Computed values

DFT-LDA run on PaRhIr2Au2 in C2/m finished: density = 18.89 g/cc, E_hull (compound itself excluded from the hull) = 63 meV per atom, N(EF) = 0.58 per eV per atom
a calculation of effective masses (r²SCAN on HSE06's structure, without spin-orbit coupling) run on ZnAs2O4 in P42/mbc, No. 135 finished: abs(Ec↑ − Ec↓) = 0.00 eV, energy separation to the next conduction band at the CBM = 0.22 eV, smallest separation ΔE_min to the next band for near-edge hole states = 0.00 eV, minimum eigenvalue of the hole effective-mass tensor = 1.21 m0, maximum eigenvalue of the hole effective-mass tensor = 2.38 m0, magnitude of the exchange splitting of the valence band edge = 0.00 eV
r²SCAN run on CaLaAlTiO6 (001) surface in Pc, No. 7 finished: surface formation energy = 1.48 J m-2
r²SCAN run on LiCu3ZnSi2S7 in Cc, No. 9 finished: density = 3.56 g/cc, E_hull (compound itself excluded from the hull) = 20 meV per atom, cohesive energy = 3.95 eV/atom
r²SCAN+U run on CuFe7Si4O16 in Pc, No. 7 finished: density = 4.46 g/cc, E_hull (compound itself excluded from the hull) = 48 meV per atom
RPBE run on Rh2BiSb (001) surface in P21/m, No. 11 finished: Ead of S using RPBE = -0.40 eV, RPBE-calculated adsorption energy E_ads for CO = -1.04 eV, RPBE adsorption energy difference ΔE_S − ΔE_CO = 0.64 eV
r²SCAN run on Cs2Rh4SiAs3 in Amm2, No. 38 finished: calculated energy band gap = 0.00 eV
GGA-PBEsol run on Ti2ReAl in Fm-3m, (100) surface finished: surface formation energy = 2.57 J m-2